First-principles data

F interstitial at the asymmetric Σ75 (3 -4 0)/(2 -11 10) grain boundary in fcc Cu (misorientation 52.2°), MLIP stability rank 33/62 (rank 1 most stable), solute coverage 1.04 atoms/nm² / PBEsol (remark: not checked against measurements; the solute changed the boundary's structure) / segregation energy from its most stable site in bulk Cu (negative if bound) -0.56 eV